Simulation summary

diamond cubic Si [Fd-3m], Ge on Si's site next to a vacancy of Si, charge 0, atom: Si with 4 Si at 2.36 to 3.02 Å, 2.1 Å from the defect / HSE06 ΔSCF on r2SCAN geometries (remark: such values missed their lab check; the ground state's spin is unsure; one k-point can split like atoms by about 0.3 eV; the frozen core may make Si's shifts 10 to 20% too large) / core-level Si 2p binding-energy shift (relative to the perfect crystal) 0.14 eV
(111)-oriented CoSi2 with a bare surface ending in the atomic planes Si, Co, Si, surface Si atom (bonded to 3 Co and 2 Si, and to C of the adsorbate; 1.4 Å below the adsorbate-free surface's top heavy atom) beside reacted CF (split into C (on Si) and F (on Si)), θ = 0.91 nm⁻² / r2SCAN ΔSCF on r2SCAN+rVV10 geometries (remark: its lab check passed, but had no case like this; other products may be lower) / core-level Si 2p3/2 binding energy (from the Fermi level, calibrated to one measured line) 99.63 eV / core-level Si 2p3/2 binding-energy shift (relative to the substrate's own line) 0.24 eV / initial-state part of the Si 2p3/2 shift (relative to the substrate's own line) 0.18 eV / final-state (screening) part of the Si 2p3/2 shift (relative to the substrate's own line) 0.06 eV
*CCCHCHCC → *CCCHCCC + *H on the Al/Ir-terminated IrAl(110) facet / harmonic transition-state theory on RPBE//rev-vdW-DF2 (remark: a much lower path may exist) / log10 of the forward rate constant in s⁻¹ (200 °C) -7.9 / log10 of the forward rate constant in s⁻¹ (300 °C) -4.1 / log10 of the forward rate constant in s⁻¹ (400 °C) -1.3 / log10 of the backward rate constant in s⁻¹ (300 °C, per site at unit coverages) 1.5
the gas-phase reaction ZnH(OiPr) → Zn + iPrOH / transition-state theory on ωB97M-V//PBE0-D3(BJ) (remark: not checked against measurements) / log10 of the high-pressure rate constant in s⁻¹ (200 °C) -16.3 / log10 of the high-pressure rate constant in s⁻¹ (300 °C) -11.0 / log10 of the high-pressure rate constant in s⁻¹ (400 °C) -7.2
bare (001) surface of monoclinic HfO2, Si atom (in SiH3; bonded to 3 H, and to O of the surface) of reacted SiH4 (split into SiH3 (on Hf and O) and H (on Hf)), θ = 0.95 nm⁻² / r2SCAN+rVV10 (remark: the surface is metastable, as it has a lower form; other products may be lower) / shortest bond length Si-H 1.47 Å / longest bond length Si-H 1.52 Å / bond length Si-O (to the surface) 1.64 Å / height above the adsorbate-free surface's top heavy atom 1.3 Å
free-standing GeO2 in the rutile structure (P42/mnm, (110) slab, thickness = 4 cation layers), (2×1) cell, 1 NH3(ads)/36 Å² on each side / r2SCAN+rVV10 (remark: not checked against measurements; sensitive to the arrangement of H; the k-mesh can miss a band edge) / electron affinity (from the bulk band edge, mean of both faces) 3.42 eV
a-In–Ga–Zn–O with cation ratio In:Ga:Zn = 1:3:6, Zn atom (bonded to 4 O; to 3 O without the defect; 2.91 Å from the defect) at interstitial H (charge -1; as a hydroxyl; nearest metals Zn at 2.4 Å, Zn at 2.4 Å, In at 2.6 Å, Zn at 2.7 Å and Zn at 2.7 Å) / r2SCAN (remark: such values missed their lab check; a learned potential made the glass; metals trap two of the electrons, and in HSE06 such forms are almost never as stable as charge +1) / quadrupole coupling C_Q of ⁶⁷Zn 23.3 MHz / field-gradient asymmetry η 0.82
a-InGaZnO4 at a low density of 5.24 g/cm³, Ga atom (bonded to 4 O; 3.04 Å from the defect) at an O vacancy (charge +2; the missing O was bonded to 1 In, 1 Ga and 1 Zn; nearest metals Zn at 2.2 Å, Ga at 3.0 Å, Zn at 3.4 Å, In at 3.4 Å and Zn at 3.4 Å) / LAK on r2SCAN geometries (remark: such values missed their lab check; a learned potential made the glass; the structure isn't a minimum in HSE06; includes a lasting rearrangement of the glass) / quadrupole coupling C_Q of ⁷¹Ga 23.7 MHz
4H-carborundum [P6_3mc], B_Si–C_i, 4H polytype, charge 0, spin 1/2, on the hexagonal site of Si, about Cs symmetry, nucleus: C with 1 B at 1.58 Å and 3 Si at 1.86 to 1.95 Å, 2.49 Å from the atom with the most spin, mean of 2 alike / PBEsol on HSE06 geometries / isotropic ¹³C hyperfine coupling a 47.5 MHz / axial ¹³C hyperfine coupling b (A∥ = a + 2b) 3.14 MHz / net spin on the atom (in its Voronoi cell) 0.035 electrons
NbAs [I41md], free-standing 0.59 nm thick (001) film, 4 atomic layers, unlike faces with the top one Nb-terminated / RPBE on rescaled r2SCAN geometries / largest atomic magnetic moment 1.11 μB / lowest atomic magnetic moment (negative if opposed to the largest) -0.03 μB / net sum of the atomic magnetic moments (per 4-atom cell) 1.15 μB
Ag (elemental silver) [Fm-3m], adsorbed S* on the (111) facet, 14.1 Å terraces separated by type-A steps on unreconstructed (557), one step-bound S for every 8.6 Å of step, each with 2 step-edge and 2 step-bottom Ag neighbors / PBEsol (remark: not checked against measurements; sensitive to the k-mesh) / energy relative to its best terrace site -0.30 eV
a-SiO2 (4.1 OH/nm²), reaction O-H* + HfCp(NMe2)3 → O-Hf(C5H5)(NMe2)2* + HNMe2 (HfCp(NMe2)3 = (cyclopentadienyl)tris(dimethylamido)hafnium), slab cell with a surface area of 1.45 nm² / r2SCAN+rVV10 (remark: one patch of a glass that a learned potential made; the slab has a lower form) / H-N distance at the transition state (a bond that the reaction forms) 1.02 Å / Hf-O distance at the transition state (a bond that the reaction forms) 2.92 Å / O-H distance at the transition state (a bond that the reaction breaks) 1.85 Å / Hf-N distance at the transition state (a bond that the reaction breaks) 2.31 Å / lower bound on the transition state's imaginary frequency 40 cm-1 / zero-point correction to the transition-state energy (relative to the separated reactants) 0.20 eV
Mo/N-terminated β-Mo2N(001) with adsorbed MoO2(HCl)N / r2SCAN+rVV10//rev-vdW-DF2 (remark: the same calculation in rev-vdW-DF2 missed its lab check; some starts fell apart, so it may be short-lived) / formation energy (against Mo(s), HCl(g), NH3(g), H2O(g) and H2(g)) -2.42 eV
(111)-stacked superlattice of perovskite-structured SrTiO3 and BaTiO3, 3/1 cation-layer repeat, stress σ = 0, SG P1, axes apc ≤ bpc ≤ cpc / LDA (remark: the same calculation in PBEsol on the r2SCAN+rVV10 structure missed its lab check) / optical permittivity along a 6.36 / optical permittivity along b 6.36 / optical permittivity along c 6.33
reaction SiCH3* → CH3* + Si* on Si-terminated tetragonal MoSi2(112) / RPBE//rev-vdW-DF2 (remark: the surface itself rearranges) / activation barrier from the adsorbed reactant 1.05 eV
polar orthorhombic (Pca21) Hf0.5Zr0.5O2 with Gd on 6.25% of the cation sites and compensating vacancies on 1.56% of the O sites, (001) film at +3% biaxial strain, one quasi-random Hf15Zr15Gd2O63 cell / r2SCAN+rVV10 (remark: not checked against measurements) / lattice constant a 5.427 Å / lattice constant b 5.210 Å / lattice constant c 5.012 Å
bare Ir(111), C atom (bonded to H, 2 C and Ru, and to Ir of the surface) of intact adsorbed Ru(EtCp)2, coverage 0.98 per nm² / RPBE ΔSCF on r2SCAN+rVV10 geometries (remark: not checked against measurements; partly dissociated, with a bond stretched by over 18%; at best metastable, as a reacted form is lower) / core-level C 1s binding-energy shift (relative to C bonded to H, 2 C and Ru in gaseous Ru(EtCp)2, 1.43, 1.43 and 2.18 Å from its heavy neighbours, after adding the adsorbate-free surface's work function) 0.64 eV
gaseous (SiMe2OMe)2O, name: 1,3-dimethoxytetramethyldisiloxane / ωB97M-V without VV10//ωB97X-D3(BJ) / dipole moment 0.59 D / mean static electronic polarizability 19.4 Å³
β′-ZnAg [Pm-3m], geometry optimized at the r²SCAN level / LAK + Boltzmann transport with a constant mean free path (remark: the same calculation in r2SCAN missed its lab check; the mean Hall coefficient's sign depends on the scattering that is assumed) / ordinary weak-field Hall coefficient at 295 K (negative if electron-like) 0.514 ×10⁻¹⁰ m³/C
Al–O bond cleavage in the aluminum silicate cluster model Al(OH)2(H2O)–OSi(OH)3 by HF with H3O⁺ in aqueous solution, 3 additional explicit water molecules, 1 M preassociated etchant, incoming ligand binds to the metal first / r2SCAN-D4/SMD//B3LYP-D4 (remark: this method missed its lab check; includes the metal's uptake of water; the metal may hold too few waters; forms with a further bridge, which can be much lower, were left out) / Gibbs energy of the product complex relative to the separated reactants (25 °C) -45.0 kJ/mol
symmetric Σ13(320)[001] tilt boundary in an fcc copper bicrystal / PBEsol + Landauer transport (remark: the same calculation in r2SCAN missed its lab check) / specific resistance 0.116 fΩ m² / mean electron reflection probability 11.9 % / Landauer conductance per area 1.027 ×10¹⁵ S/m²
gas-phase reaction AlMe2(NHEt) → AlHMe2 + HN=CHMe / transition-state theory on r2SCAN-D4//PBE0-D3(BJ) (remark: not checked against measurements; the saddle lies below the separated products) / log10 of the high-pressure rate constant in s⁻¹ (200 °C) -2.4 / log10 of the high-pressure rate constant in s⁻¹ (300 °C) 0.7 / log10 of the high-pressure rate constant in s⁻¹ (400 °C) 2.6
amorphous oxide of In and Ga in the atomic ratio 1:2, O atom (bonded to 1 In and 2 Ga at 1.81 to 2.05 Å), defect-free quenched configuration #1 / r2SCAN with semicore states (remark: such values missed their lab check; a learned potential made the glass) / quadrupole coupling C_Q of ¹⁷O 5.50 MHz
distorted, bare (100) slab of cubic TaN, O atom (in CO; bonded to C, and to Ta of the surface) of reacted CO (turned into CNO (with N from the slab, on Ta)), θ = 0.65 nm⁻² / PBEsol ΔSCF on r2SCAN+rVV10 geometries (remark: its lab check passed, but had no case like this; the thin slab distorts; the surface is metastable, as it has a lower form; includes a rearrangement of the slab; the slab is probably too thin, so it may be 0.4 eV off; other products may be lower) / core-level O 1s binding energy (from the Fermi level, calibrated to one measured line) 533.54 eV
the aqueous equilibrium [WO2F2(OH)2]²⁻ + HF ⇌ [WO2F3(OH)]²⁻ + H2O / ωB97M-V/SMD//B3LYP-D4 with 12 explicit outer waters (remark: not checked against measurements, and ωB97M-V/SMD's mean absolute error on binding constants is 1.8 log units; a structure keeps a stray imaginary mode) / log10 of the equilibrium constant at 25 °C 2.4 / standard Gibbs energy of reaction at 25 °C -14.0 kJ/mol
the gas-phase reaction WCl2(OH)4 → WCl2(OH)3 + OH / a collision-limit estimate on PBE0-D3(BJ) (remark: not checked against measurements) / log10 of an upper bound on the high-pressure rate constant in s⁻¹ (200 °C) -14.6 / log10 of an upper bound on the high-pressure rate constant in s⁻¹ (300 °C) -8.8 / log10 of an upper bound on the high-pressure rate constant in s⁻¹ (400 °C) -4.8
gas-phase dissociative ionization e⁻ + SnCl2(PMe3) → SnCl2 + PMe3⁺ + 2 e⁻ / PBE0-D3(BJ)//ωB97X-D3(BJ) (remark: not checked against measurements) / thermochemical threshold energy at 0 K 8.79 eV
anatase (titania), Zn_i center / HSE06 (remark: a lower state may be missing; a further charge may be stable; this method missed its lab check) / highest stable charge 2 e / lowest stable charge 0.00 e
gaseous In(Me-amd)⁺, doublet, cation of: (N,N'-dimethylacetamidinato)indium / ωB97X-D3(BJ) / zero-point energy 3.524 eV
gaseous TiCl3(acac)⁺, doublet, cation of: (acetylacetonato)trichlorotitanium / ωB97X-D3(BJ) / Ti-Cl distance (center to ligand) 2.142 Å / shortest Ti-O distance (center to ligand) 2.059 Å / longest Ti-O distance (center to ligand) 2.170 Å / smallest Cl-Ti-Cl angle 102 degrees / largest Cl-Ti-Cl angle 114 degrees / smallest Cl-Ti-O angle 86 degrees
HfO2 (polar orthorhombic Pca2₁) doped with Al on 6.25% of the cation sublattice and charge-balanced by vacancies on 1.56% of O sites, (001) layer strained biaxially by 0%, random alloy modelled by a single Hf30Al2O63 SQS, no domain walls, long axis as 1 and polarization direction as 3, fluorite taken as the nonpolar reference / LDA (remark: not checked against measurements) / elastic constant C11 374 GPa / elastic constant C22 405 GPa / elastic constant C33 412 GPa / elastic constant C23 142 GPa / elastic constant C13 122 GPa / elastic constant C12 153 GPa
AlN (aluminium nitride), H_i center, M_tot = 0 μ_B at q = +1, M_tot = 1 μ_B at q = 0, metastable state at q = 0 / DD-r2SCAN (remark: one charge is never the lowest (negative U); such values missed their lab check) / vertical photoionization energy (electron release from charge 0) 3.08 eV / vertical emission energy if radiative (hole capture at charge 0) 3.56 eV